{"formula": "SiOₓ (amorphous, x = 1.75, cell formula Si₄₀O₇₀)", "case": "one He atom, at one cell's bottleneck, in a ring of 8 Si and 7 O atoms, centred 2.25 Å from the nearest atom of the undisturbed glass, closest contact He to O 2.35 Å", "xc": "r2SCAN+rVV10", "remark": "not checked against measurements; the glass is a bond-switching model", "bottleneck energy of the easiest permeation path through the glass, relative to the permeant in vacuum [eV]": 0.22, "activation energy for diffusion, from the most stable site to the top of the easiest path through the glass [eV]": 0.26, "zero-point contribution to the permeation barrier [eV]": 0.05}
{"formula": "amorphous WO3", "case": "one H2 molecule, at one cell's bottleneck, centred 3.45 Å from the nearest atom of the undisturbed glass, closest contact H to O 3.09 Å", "xc": "r2SCAN on r2SCAN+rVV10 geometries", "remark": "not checked against measurements; a learned potential made the glass; its cells are open ones, with large voids; the top is approximate, as no saddle converged", "bottleneck energy of the easiest permeation path through the glass, relative to the permeant in vacuum [eV]": -0.01, "activation energy for diffusion, from the most stable site to the top of the easiest path through the glass [eV]": 0.07}